Calculated properties

When PbRhCe (space group P-62m) is calculated with PBEsol, the density of states within about 0.2 eV of the Fermi level is 2.654 states/eV per atom, the spin polarisation near the Fermi level is 33.30 % and the largest spin moment on one atom is 0.139 μB.
We ran r2SCAN on the (10-10) facet of In6Ag3Ba2 (space group P-62m) (14.9 Å thick film) and found that its density of states within about 0.2 eV of the Fermi level is 0.356 states/eV per atom.
When the (10-10) surface of Sc2HfB6 (space group P6/mmm) (14.1 Å film) is calculated with HSE06, the density of states within about 0.2 eV of the Fermi level is 0.217 states/eV per atom.
We ran r2SCAN on the (100) facet of Ag3MnSe4 (space group I-42m) (11.7 Å thick film) and found that its density of states within about 0.2 eV of the Fermi level is 0.465 states/eV per atom, its spin polarisation near the Fermi level is 44.24 % and its largest spin moment on one atom is 3.569 μB.
We ran HSE06 on the (001) surface of Nb2V2C3 (space group C2/m) (5.0 Å film) and found that its density of states within about 0.2 eV of the Fermi level is 0.276 states/eV per atom.
When the (11-20) facet of AlCu5AgPt (space group R3m) (10.4 Å thick film) is calculated with vdW-DF-C09, the density of states within about 0.2 eV of the Fermi level is 0.340 states/eV per atom.
We ran mBEEF on the (110) surface of WMoAl2 (space group P4mm) (11.4 Å film) and found that its density of states within about 0.2 eV of the Fermi level is 0.422 states/eV per atom.
When a (001)-oriented film of Sn2CuSr (ca. 9 Å thick, outermost tin exchanged for lead) is calculated with PBEsol, the density of states within about 0.2 eV of the Fermi level is 0.488 states/eV per atom.
When the (110) facet of Fe4TaHf3 (space group P4/mmm) (10.9 Å thick film) is calculated with r²SCAN+rVV10, the density of states within about 0.2 eV of the Fermi level is 0.642 states/eV per atom, the spin polarisation near the Fermi level is -4.13 % and the largest spin moment on one atom is 2.349 μB.
We ran PBEsol on the (110) facet of Zn2Pt3 (space group P4/mmm) (6.0 Å thick film) (remark: doubtful) and found that its density of states within about 0.2 eV of the Fermi level is 0.595 states/eV per atom.
We ran HLE17 on Ni3Ru4 (space group C2/m) and found that its density of states within about 0.2 eV of the Fermi level is 1.173 states/eV per atom.
We ran r²SCAN+SOC on the (010) facet of AuPtCa2 (space group P21/m) (4.4 Å thick film) and found that its density of states within about 0.2 eV of the Fermi level is 0.505 states/eV per atom.